Computed values

A Si atom (in Br3Si; bonded to 3 Br, and to Si of the surface) of reacted SiBr4 (split into Br3Si (on Si) and Br (on Si)) on bare Si(100), with buckled dimers (p(2×2)) (coverage 0.85 per nm²) was studied in r2SCAN+rVV10 (remark: other products may be lower), where its shortest Si-Br bond distance equals 2.21 Å, its largest bonded Si–Br distance equals 2.24 Å, its Si–Si_surf bond length equals 2.32 Å and its vertical offset Δz from the highest non-H atom of the pre-adsorption surface equals 1.8 Å.
Within rev-vdW-DF2//r2SCAN+rVV10, the reaction O-H* + Hf(NEtMe)4 → O-Hf(NEtMe)3* + HNEtMe (Hf(NEtMe)4 = tetrakis(ethylmethylamido)hafnium) at a full inhibitor layer of bis(dimethylamino)dimethylsilane (bound by SiMe2(NMe2)2 + H* → SiC4H12N* + C2H7N; 1.7 per nm²) on OH-terminated amorphous HfO2 (6.7 OH nm⁻²) (1.19 nm² supercell) (remark: not checked against measurements; a surface atom is drawn up, over an unknown barrier; an unconfirmed saddle; one patch of a glass that a learned potential made) is found to have a TS energy relative to separated reactants of 1.00 eV, a ΔE‡ (from the adsorbed state) of 1.85 eV and an inhibitor-induced shift in transition-state energy (inhibited minus uninhibited surface, each at its best site) of 2.76 eV.
the gas-phase reaction Rh(acac) + CH3OH → RhH(CH3O)(acac) (acac: acetylacetonate) was studied in PW6B95-D3(BJ)//ωB97X-D3(BJ) (remark: the same calculation in ωB97M-V missed its lab check on activation energies; a ground state's spin is unsure), where its ΔH‡(298 K) relative to separated reactants on the singlet surface equals -18.4 kJ/mol.
Within a mean-field microkinetic model on r2SCAN+rVV10//rev-vdW-DF2 (worse than guessing on published processes), thermal ALD of TiSi2 with TiCl4 precursor followed by SiH3N(CH3)2 co-reactant on TiSi2(021) (C49 phase, Si termination, a < c < b) (doses: 10 Pa for 2 s then 100 Pa for 10 s, with 5 s purges) (remark: this model missed its lab check; no growth of TiSi2, with solid SiC favoured; that may be false, as this functional puts deposition too far uphill) is found to have a net growth per cycle (GPC) of Si at 100 °C of 0.00 atoms/nm² and a net growth per cycle (GPC) of Ti at 100 °C of 0.00 atoms/nm².
Within rev-vdW-DF2//r2SCAN+rVV10, the reaction Si2H6(g) → Si2H5* + H* (dissociative adsorption) at the two atoms of one dimer (bare Ge and bare Ge) on Ge(001)-(2×1):H surface, apart from the reacting sites (2.56 nm² surface cell) (remark: r2SCAN+rVV10 missed its lab check on barriers) is found to have a transition-state energy relative to the adsorbed state of 0.61 eV, a transition state energy with respect to the isolated reactants of 0.16 eV, a reverse barrier of 1.56 eV and an overall activation energy, largest rise from any state to a later one of 0.61 eV.
Within CCSD(T) with measured sublimation enthalpies, the reaction MoOF4(g) + 2 H2O(g) → Mo(s) + 3/2 O2(g) + 4 HF(g) is found to have a heat of reaction at 298 K (ΔH) of 7.12 eV.
Within r²SCAN, an O atom (bonded to 2 In, 1 Ga and 1 Zn; 2.48 Å from the defect) at interstitial H (charge +1; as a hydroxyl; nearest metals Zn at 2.2 Å, Zn at 2.5 Å, In at 2.6 Å, In at 2.7 Å and Ga at 2.9 Å) in amorphous multicomponent oxide with In, Ga and Zn cations in a mole ratio of 5:1:6 (remark: such values missed their lab check; a learned potential made the glass) is found to have a ¹⁷O C_Q of -3.00 MHz and an asymmetry ηQ of the quadrupole coupling tensor of 0.68.
CH3NHCH(a) → CH3NHC(a) + H(a) on the Co(0001) facet was studied in rev-vdW-DF2 (remark: this method missed its lab check), where its transition-state energy relative to the adsorbed reactant equals 0.14 eV.
Within PBEsol (partly with r2SCAN force constants) + T-matrix and Boltzmann transport, beryllium incorporated on the zinc sublattice in ZnSe (with 1 × 10²⁰ cm⁻³ of charge-neutral defects) (remark: the same calculation in r2SCAN missed its lab check; a lower structure may have been missed; this charge state may not be the stable one) is found to have a phonon thermal conductivity kph at room temperature for a Casimir length of 20 nm of 3.48 W/m·K, a phonon thermal conductivity kph at room temperature for a Casimir length of 100 nm of 6.74 W/m·K and a phonon thermal conductivity kph at room temperature for a Casimir length of 1000 nm of 11.8 W/m·K.
the reaction Ni(CH2CHCH2)2(g) + 2 SiH3CH3(g) → NiSi2(s) + 2 CH3CHCH2(g) + H2(g) + 2 CH4(g) was studied in r2SCAN+rVV10//rev-vdW-DF2 (remark: this method missed its lab check, putting depositions too far uphill), where its electronic reaction energy ΔEr equals -3.68 eV, its Gibbs free energy of reaction at 200 °C and 1 bar partial pressure of each gas equals -4.60 eV, its Gibbs free energy of reaction at 300 °C and 1 bar partial pressure of each gas equals -4.83 eV and its Gibbs free energy of reaction at 400 °C and 1 bar partial pressure of each gas equals -5.06 eV.
Within r2SCAN+rVV10, monoclinic P21/c Hf0.5Zr0.5O2 with 18.8% cation-site Er doping and 4.69% of O sites vacant for charge compensation (cell and ions relaxed to zero stress, single Hf13Zr13Er6O61 SQS cell) is found to have a ⟨Z*⟩ of Er of 3.86 e, a ⟨Z*⟩ of Hf of 5.12 e, a ⟨Z*⟩ of Zr of 5.11 e and a ⟨Z*⟩ of O of -2.56 e.
Co segregated at the Σ7 (321)[-111] symmetric tilt grain boundary in fcc Cu (replacing the least crowded copper atom, one solute atom for every 0.96 nm²) was studied in r²SCAN (remark: this method missed its lab check), where its E_seg vs. substitutional solute in bulk Cu (E_seg < 0: segregation favored) equals -0.02 eV.